Formula  Space group  Functional  Volume [Å³/atom]
ZrGeTe3Se  P21/m  r²SCAN  31.7